Simulation summary

r2SCAN + T-matrix and Boltzmann transport predicts that iron in an interstitial position in bixbyite indium oxide (Ia$\bar{3}$) (defect charge +3, spin moment 5 μ$_{B}$, concentration 1·10²⁰ cm⁻³, neglecting scattering by free electrons and holes) (remark: this method missed its lab check on dopants that give free carriers; the defect's scattering is probably a little low; leaves out scattering by the defect's spin or reorientation) has a phonon thermal conductivity k$_{ph}$ at room temperature for a Casimir length of 20 nm of 2.84 W/m-K, a phonon thermal conductivity k$_{ph}$ at room temperature for a Casimir length of 100 nm of 3.78 W/m-K and a phonon thermal conductivity k$_{ph}$ at room temperature for a Casimir length of 1000 nm of 5.15 W/m-K.
r2SCAN + T-matrix and Boltzmann transport gives gallium-site boron in α-gallium oxide (1×10²⁰ cm⁻³ neutral defects, B displaced from the lattice site after relaxation) (remark: this method missed its lab check; the change in the bonds probably reaches beyond the atoms calculated) a 300 K lattice thermal conductivity k$_{⊥c}$ of 13.6 W/m-K and a κ$_{L}$ ∥ c at room temperature of 14.2 W/m-K.
PBEsol (partly with r2SCAN force constants) + T-matrix and Boltzmann transport predicts that silicon in an interstitial position in sapphire (alumina) (q = +4, defect density 1×10²⁰ cm⁻³, without phonon-carrier scattering, orientational average) (remark: the same calculation in r2SCAN missed its lab check on dopants that give free carriers; the defect's scattering is probably a little low) has a κ$_{lat}$ at room temperature with defect-induced IFC changes alone (defect mass set to zero) of 26.6 W/m-K.
HSE06 (partly with r2SCAN force constants) + T-matrix and Boltzmann transport gives Hf on C's site in 4H-SiC (P63mc) (4H polytype, hexagonal (h) C site, neutral, Hf relaxed off the site, like an interstitial beside a vacancy, averaged over directions) (remark: the same calculation in r2SCAN missed its lab check; from a small supercell, whose images affect the defect strongly) a lattice thermal conductivity at room temperature for a defect concentration of 1 × 10¹⁷ cm⁻³ of 465 W/m-K, a lattice thermal conductivity at room temperature for a defect concentration of 1 × 10¹⁸ cm⁻³ of 422 W/m-K, a lattice thermal conductivity κ$_{l}$ (300 K, 1e19 defects/cm³) of 277 W/m-K and a κ$_{L}$ at room temperature with 1 × 10²⁰ defects/cm³ of 103 W/m-K.
PBEsol (partly with r2SCAN force constants) + T-matrix and Boltzmann transport gives aluminum-site silicon in wurtzite aluminum nitride (P6$_{3}$mc) (q = +1, defect density 1×10²⁰ cm⁻³, without phonon-carrier scattering, orientational average) (remark: the same calculation in r2SCAN missed its lab check on dopants that give free carriers; the defect's scattering is probably a little low) a phonon thermal conductivity k$_{ph}$ at room temperature for a Casimir length of 20 nm of 33.7 W/m-K, a phonon thermal conductivity k$_{ph}$ at room temperature for a Casimir length of 100 nm of 88.0 W/m-K and a phonon thermal conductivity k$_{ph}$ at room temperature for a Casimir length of 1000 nm of 184 W/m-K.
r2SCAN + T-matrix and Boltzmann transport predicts that zinc-site arsenic in rhombohedral indium gallium zinc oxide (R3m) (ordered host, defect charge +1, defect density 1E20/cm³, carrier scattering of phonons omitted, direction-averaged) (remark: this method missed its lab check on dopants that give free carriers; the defect's scattering is probably a little low; the real, disordered material conducts heat much less well) has a lattice thermal conductivity κ$_{L}$ at room temperature including only the force-constant perturbation of the defect of 17.7 W/m-K.
r2SCAN + T-matrix and Boltzmann transport gives aluminum in an interstitial position in cubic carbon (Fd$\bar{3}$m) (q = +2, 1 unpaired spin, defect density 1e20 cm⁻³, without phonon-carrier scattering) (remark: this method missed its lab check on dopants that give free carriers; leaves out scattering by the defect's spin or reorientation) a phonon thermal conductivity k$_{ph}$ at room temperature for a Casimir length of 20 nm of 55.2 W/m-K, a phonon thermal conductivity k$_{ph}$ at room temperature for a Casimir length of 100 nm of 126 W/m-K and a phonon thermal conductivity k$_{ph}$ at room temperature for a Casimir length of 1000 nm of 233 W/m-K.
r2SCAN + T-matrix and Boltzmann transport gives oxygen-site arsenic in cubic magnesium oxide (Fm$\bar{3}$m) (net charge -1 per defect, number density 1 x 10^20/cm^3, scattering by free charge carriers excluded) (remark: this method missed its lab check on dopants that give free carriers; the defect's scattering is probably a little low) a phonon thermal conductivity k$_{ph}$ at room temperature for a Casimir length of 20 nm of 14.3 W/m-K, a phonon thermal conductivity k$_{ph}$ at room temperature for a Casimir length of 100 nm of 21.0 W/m-K and a phonon thermal conductivity k$_{ph}$ at room temperature for a Casimir length of 1000 nm of 28.0 W/m-K.
PBEsol (partly with r2SCAN force constants) + T-matrix and Boltzmann transport gives zinc-site scandium in wurtzite zinc oxide (P6$_{3}$mc) (net charge +1 per defect, number density 1 x 10^20/cm^3, scattering by free charge carriers excluded) (remark: the same calculation in r2SCAN missed its lab check on dopants that give free carriers; the defect's scattering is probably a little low) a 300 K lattice thermal conductivity k$_{⊥c}$ of 40.4 W/m-K and a κ$_{L}$ ∥ c at room temperature of 41.0 W/m-K.
PBEsol (partly with r2SCAN force constants) + T-matrix and Boltzmann transport gives In on Si's site in beta-Si3N4 (P63/m) (charge -1, no free-carrier scattering, 1e20 defects/cm³, averaged over directions) (remark: the same calculation in r2SCAN missed its lab check on dopants that give free carriers; may not be converged in the phonon mesh; this method makes the pure crystal's conductivity far too high) a κ$_{lat}$ at room temperature with the defects modeled as pure mass disorder of 74.5 W/m-K.
r2SCAN + T-matrix and Boltzmann transport predicts that Sn on Ga's site in wurtzite GaN (P63mc) (charge +1, no free-carrier scattering, 1e20 defects/cm³, averaged over directions) (remark: this method missed its lab check on dopants that give free carriers) has a κ$_{lat}$ at room temperature with the defects modeled as pure mass disorder of 167 W/m-K.
PBEsol (partly with r2SCAN force constants) + T-matrix and Boltzmann transport gives boron-site iron in cubic boron arsenide (F$\bar{4}$3m) (charge state q = 0, spin S = 1/2) (remark: the same calculation in r2SCAN missed its lab check; leaves out scattering by the defect's spin or reorientation; rough, as it's largely extrapolated to long waves; rough, as its spin state depends on the k-points) a phonon thermal conductivity at room temperature and a defect density of 1 × 10²¹ cm⁻³ of 15.2 W/m-K.
r2SCAN + T-matrix and Boltzmann transport gives zirconium-site tin in monoclinic zirconia (P2$_{1}$/c) (uncharged defects, mean over crystal directions) (remark: this method missed its lab check; the host's anharmonic force constants fit less well than usual) a lattice thermal conductivity at room temperature for a defect concentration of 1 × 10¹⁷ cm⁻³ of 10.8 W/m-K, a lattice thermal conductivity at room temperature for a defect concentration of 1 × 10¹⁸ cm⁻³ of 10.8 W/m-K, a lattice thermal conductivity κ$_{l}$ (300 K, 1e19 defects/cm³) of 10.7 W/m-K, a κ$_{L}$ at room temperature with 1 × 10²⁰ defects/cm³ of 9.85 W/m-K and a phonon thermal conductivity at room temperature and a defect density of 1 × 10²¹ cm⁻³ of 6.88 W/m-K.
r2SCAN + T-matrix and Boltzmann transport predicts that arsenic-site carbon in zinc-blende indium arsenide (net charge -1 per defect, number density 1 x 10^20/cm^3, scattering by free charge carriers excluded) (remark: this method missed its lab check on dopants that give free carriers; the host's gap nearly or wholly closes in this functional) has a κ$_{lat}$ at room temperature with the defects modeled as pure mass disorder of 21.4 W/m-K.
PBEsol (partly with r2SCAN force constants) + T-matrix and Boltzmann transport gives germanium-site nickel in zinc-blende GeSi (modeled as ordered, uncharged defects at 1E20/cm³) (remark: the same calculation in r2SCAN missed its lab check; rough, as its electronic state depends on the k-points; the real, disordered material conducts heat much less well; the force constants are rough) a κ$_{lat}$ at room temperature with the defects modeled as pure mass disorder of 103 W/m-K and a lattice thermal conductivity κ$_{L}$ at room temperature including only the force-constant perturbation of the defect of 25.7 W/m-K.
r2SCAN + T-matrix and Boltzmann transport gives Ru on B's site in BN (F-43m) (charge +1, no free-carrier scattering) (remark: this method missed its lab check on dopants that give free carriers; the defect's scattering is probably a little low) a lattice thermal conductivity at room temperature for a defect concentration of 1 × 10¹⁷ cm⁻³ of 809 W/m-K, a lattice thermal conductivity at room temperature for a defect concentration of 1 × 10¹⁸ cm⁻³ of 779 W/m-K, a lattice thermal conductivity κ$_{l}$ (300 K, 1e19 defects/cm³) of 660 W/m-K, a κ$_{L}$ at room temperature with 1 × 10²⁰ defects/cm³ of 340 W/m-K and a phonon thermal conductivity at room temperature and a defect density of 1 × 10²¹ cm⁻³ of 90.0 W/m-K.
r2SCAN + T-matrix and Boltzmann transport predicts that boron-site arsenic in zinc-blende boron phosphide (F$\bar{4}$3m) (net charge +2 per defect, number density 1 x 10^20/cm^3, scattering by free charge carriers excluded) (remark: this method missed its lab check on dopants that give free carriers) has a phonon thermal conductivity k$_{ph}$ at room temperature for a Casimir length of 20 nm of 26.7 W/m-K, a phonon thermal conductivity k$_{ph}$ at room temperature for a Casimir length of 100 nm of 58.3 W/m-K and a phonon thermal conductivity k$_{ph}$ at room temperature for a Casimir length of 1000 nm of 96.9 W/m-K.
r2SCAN + T-matrix and Boltzmann transport predicts that aluminum-site vanadium in zinc-blende aluminum arsenide (charge state 0, 2 unpaired spins, defect concentration 1e20 cm⁻³) (remark: this method missed its lab check; leaves out scattering by the defect's spin or reorientation) has a phonon thermal conductivity k$_{ph}$ at room temperature for a Casimir length of 20 nm of 8.11 W/m-K, a phonon thermal conductivity k$_{ph}$ at room temperature for a Casimir length of 100 nm of 19.3 W/m-K and a phonon thermal conductivity k$_{ph}$ at room temperature for a Casimir length of 1000 nm of 38.9 W/m-K.
PBEsol (partly with r2SCAN force constants) + T-matrix and Boltzmann transport predicts that B on Sb's site in AlSb (F-43m) (charge -2, no free-carrier scattering, 1e20 defects/cm³) (remark: the same calculation in r2SCAN missed its lab check on dopants that give free carriers; the defect's scattering is probably a little low) has a lattice thermal conductivity κ$_{L}$ at room temperature including only the force-constant perturbation of the defect of 28.2 W/m-K.
HSE06 (partly with r2SCAN force constants) + T-matrix and Boltzmann transport gives Cu on Al's site in zinc-blende AlP (F-43m) (charge -2, no free-carrier scattering, 1e20 defects/cm³) (remark: the same calculation in r2SCAN missed its lab check on dopants that give free carriers; the defect's scattering is probably a little low) a phonon thermal conductivity k$_{ph}$ at room temperature for a Casimir length of 20 nm of 10.2 W/m-K, a phonon thermal conductivity k$_{ph}$ at room temperature for a Casimir length of 100 nm of 19.6 W/m-K and a phonon thermal conductivity k$_{ph}$ at room temperature for a Casimir length of 1000 nm of 32.7 W/m-K.
r2SCAN + T-matrix and Boltzmann transport predicts that indium-site antimony in wurtzite indium nitride (P6$_{3}$mc) (net charge +2 per defect, number density 1 x 10^20/cm^3, scattering by free charge carriers excluded) (remark: this method missed its lab check on dopants that give free carriers; the defect's scattering is probably a little low) has a 300 K lattice thermal conductivity k$_{⊥c}$ of 77.7 W/m-K and a κ$_{L}$ ∥ c at room temperature of 82.4 W/m-K.
PBEsol (partly with r2SCAN force constants) + T-matrix and Boltzmann transport predicts that phosphorus-site hydrogen in zinc-blende indium phosphide (F$\bar{4}$3m) (charge state +2, off-center H, free-carrier scattering neglected, defect concentration 1×10²⁰ cm⁻³) (remark: the same calculation in r2SCAN missed its lab check on dopants that give free carriers; the defect's scattering is probably a little low) has a lattice thermal conductivity κ$_{L}$ at room temperature including only the force-constant perturbation of the defect of 12.5 W/m-K.
r2SCAN + T-matrix and Boltzmann transport gives phosphorus-site sulfur in zinc-blende gallium phosphide (F$\bar{4}$3m) (net charge +1 per defect, number density 1 x 10^20/cm^3, scattering by free charge carriers excluded) (remark: this method missed its lab check on dopants that give free carriers; the defect's scattering is probably a little low) a phonon thermal conductivity k$_{ph}$ at room temperature for a Casimir length of 20 nm of 7.34 W/m-K, a phonon thermal conductivity k$_{ph}$ at room temperature for a Casimir length of 100 nm of 18.7 W/m-K and a phonon thermal conductivity k$_{ph}$ at room temperature for a Casimir length of 1000 nm of 45.8 W/m-K.
HSE06 (partly with r2SCAN force constants) + T-matrix and Boltzmann transport gives interstitial P in zinc-blende GaAs (F-43m) (charge +1, no free-carrier scattering) (remark: the same calculation in r2SCAN missed its lab check on dopants that give free carriers; the defect's scattering is probably a little low; from a small supercell, whose images affect the defect strongly) a lattice thermal conductivity at room temperature for a defect concentration of 1 × 10¹⁷ cm⁻³ of 46.0 W/m-K, a lattice thermal conductivity at room temperature for a defect concentration of 1 × 10¹⁸ cm⁻³ of 44.5 W/m-K, a lattice thermal conductivity κ$_{l}$ (300 K, 1e19 defects/cm³) of 35.9 W/m-K, a κ$_{L}$ at room temperature with 1 × 10²⁰ defects/cm³ of 18.1 W/m-K and a phonon thermal conductivity at room temperature and a defect density of 1 × 10²¹ cm⁻³ of 6.19 W/m-K.
HSE06 (partly with r2SCAN force constants) + T-matrix and Boltzmann transport predicts that beryllium-site germanium in wurtzite beryllium oxide (neutral point defects, number density 1·10²⁰ cm⁻³) (remark: the same calculation in r2SCAN missed its lab check) has a 300 K lattice thermal conductivity k$_{⊥c}$ of 123 W/m-K and a κ$_{L}$ ∥ c at room temperature of 130 W/m-K.